First-principles data

SnGe4Te5 [Cm] by TPSS => computed lowest direct band-gap energy E_dir 0.334 eV
monoclinic hafnium zirconate [Pc, monoclinic], uniaxially strained by -2.4% along [001] by SevenNet-0 (machine-learned potential) => atomic volume 11 Å3/atom
monoclinic Ga5In3TeSe7 [Cm, monoclinic] by MACE-MPA-0+D3(BJ) (machine-learned potential) => wavenumber of the lowest-lying optical phonon at the Brillouin zone centre (negative if imaginary) 19.96 1/cm
trigonal Zr4SSe6Te [P3m1, trigonal] by rev-vdW-DF2 => DOS near EF (about ±0.4 eV) 0.160 states/eV per atom
SnHfSe4, 2D sheet by HSE06 (remark: doubtful: the step to a band edge, which was taken from another method's bands, may not hold here) => electron affinity 6.1 eV
Mo [Im-3m] by revTPSS => B0 284 GPa; vs measured: bulk modulus 271 GPa
tetragonal Ni3Co2Si10 [I4/mmm, tetragonal], biaxial ε∥ = -4.5%, (001) plane by PBEsol => unit-cell edge length a 3.609 Å, unit-cell parameter c 28.24 Å, density 5.190 g/cm3, ⟨dNN⟩ 2.269 Å, min. Co–1NN distance 2.246 Å, maximum first-shell bond length around cobalt 2.297 Å
tetragonal NiPtZr2Ge2 [P-4m2, tetragonal] by r2SCANh => computed lowest direct band-gap energy E_dir 1.249 eV
monoclinic Al4GaInN6 [Cm, monoclinic], uniaxially strained by -1.5% along [010] by PBEsol => strain-induced change in total energy 2.310 meV/atom, uniaxial tensile stress (negative in compression) -4.264 GPa
bismuth trisulfide, 2D sheet, in the Bi2Se3 lattice by PBE => ⟨dNN⟩ 2.824 Å, out-of-plane distance between the outermost atoms 6.395 Å, mean distance between the S site and its first-shell neighbors 2.901 Å
monoclinic Al3Ga2InAs6 [Cm, monoclinic], biaxial ε∥ = -0.5%, (001) plane by HSE06@PBE => computed electronic band gap 1.4 eV
tetragonal zirconium titanate [P-4m2, tetragonal], under 2 GPa by PBE => unit-cell edge length a 3.504 Å, unit-cell parameter c 5.238 Å, density 5.243 g/cm3, ⟨dNN⟩ 1.988 Å, min. Ti–1NN distance 1.959 Å, maximum first-shell bond length around titanium 1.959 Å; vs measured: ZrTiO4 (orthorhombic, Pbcn) at ambient pressure: density 5.15 g/cm³ (theoretical density from unit cell)